First-principles data

Rb5Co2O4 (P-1)
functional: HSE06
calculated E_LUMO − E_HOMO: 2.292 eV
highest spin magnetic moment among all atomic sites: 2.462 μB

D022 VPd3 (I4/mmm)
functional: OFR2
density of electronic states g(E) within roughly 0.4 eV on either side of the Fermi level: 0.866 states/eV per atom
near-E_F spin polarization: 35.25 %
highest spin magnetic moment among all atomic sites: 0.865 μB

Ta4V5WC5 (P3m1), point defect B(C) (site 1 of 5), with 5% boron
functional: r²SCAN
lattice parameter along the a axis: 3.010 Å
unit cell dimension c: 23.42 Å
mean distance between the dopant and its 6 nearest neighbours: 2.114 Å
ΔV/V (per-atom volumes): 0.200 %

dihafnium sulfide (Hf2S) (P-3m1), (11-20) slab, film 10.3 angstroms in thickness
functional: optB88-vdW
workfunction: 3.67 eV

La2AuIn8 (P4/mmm)
functional: HSE06
density of electronic states g(E) within roughly 0.4 eV on either side of the Fermi level: 0.358 states/eV per atom

Bi2Pd (Fm-3m), (110) surface, 7.2 Å film
functional: MGGAC
calculated electronic band gap: 0.00 eV
lab value: bulk Bi2Pd (phase not stated): band gap = 0 eV (a metal, no gap)

SrRuCoAs2 (I-4m2), point defect K(Sr), substitution level 1/5
functional: PBEsol
density of electronic states g(E) within roughly 0.4 eV on either side of the Fermi level: 0.430 states/eV per atom

Ge5Si7 (Pm), neutral point defect V(Si) (site 6 of 7), supercell of 24 atoms
functional: r²SCAN
calculated E_LUMO − E_HOMO: 0.000 eV

Cu2SiS3(100) (Cmc21), film 10.8 angstroms in thickness
functional: mBEEF
electron affinity χ: 3.43 eV

Ba3SnO (Imma), point defect N(O), substitution level 1/6
functional: r²SCAN
ΔE_sub: 4.23 eV

Ru4NiAl4Ge (Cm)
functional: PBEsol
cell volume per atom: 12.9 Å³/atom

caesium calcium bromide (CsCaBr3) (Cmcm)
functional: HISS
calculated minimum direct energy gap: 6.153 eV

SrMg6AlIn (P4mm)
functional: optB88-vdW
cell volume per atom: 25.2 Å³/atom

wolframite-type scandium niobate, point defect Er(Sc), substitution level 1/4
functional: r²SCAN
calculated E_LUMO − E_HOMO: 3.413 eV

chalcopyrite MgSnAs2 (I-42d)
functional: HSE06
VRH shear modulus G: 25.67 GPa
modulus of elasticity (Hill average): 66.46 GPa
C11: 76.47 GPa
C12: 42.00 GPa
C13: 43.53 GPa
C33: 74.86 GPa

BeCd3S2Te2(11-20) (R3m), film 8.4 angstroms in thickness
functional: r²SCAN
electron affinity χ: 3.85 eV